1. rhombohedral iron cobalt germanide (Fe2Co2Ge) (space group R-3m, no. 166), (0001) surface, d_slab = 4.1 Å: DFT (LDA) E_vac − EF 4.16 eV
2. tetragonal HfPdCu intermetallic (space group P4/nmm, no. 129), Ni_Pd defect, 1-in-8 replacement: hybrid DFT (HSE06) near-Fermi-level density of states (DOS, window half-width ≈ 0.4 eV) 0.264 states/eV per atom
3. hexagonal DyAgPb intermetallic (space group P63mc, no. 186), (10-10) surface, d_slab = 4.1 Å: DFT-PBEsol total magnetic moment per atom 1.60 Bohr magnetons per atom
4. orthorhombic LaInPo2 (0 1 0) (space group Amm2, no. 38), d_slab = 8.9 Å: DFT (r2SCAN) electron affinity χ 3.59 eV
5. tetragonal Yb4H4Br3Cl (space group I4mm, no. 107): DFT-PBEsol G_Hill 17.56 GPa, modulus of elasticity (Hill average) 41.74 GPa, max. Γ phonon freq. (computed cell) 1067 1/cm, ΔE_mix vs. P4/nmm YbHCl and P4/nmm YbHBr 5.285 meV atom⁻¹, Poisson's ratio νH in the Hill approximation 0.188, longitudinal acoustic velocity (polycrystalline average) 2.479 km s⁻¹
6. orthorhombic magnesium lead sulfide (MgPb2S3) (space group Immm, no. 71), (0 0 1) surface, d_slab = 12.2 Å: hybrid DFT (HSE06) surface energy 0.29 J/m2
7. monoclinic titanium telluride (Ti5Te8) (space group C2/m, no. 12), neutral C_i defect, 26-atom simulation cell: optB86b-vdW near-Fermi-level density of states (DOS, window half-width ≈ 0.4 eV) 0.752 states/eV per atom
8. monoclinic Ca2Ge3O8 (space group C2/m, no. 12): SevenNet-l3i5 (machine-learned potential) ΔHf -2.16 eV/atom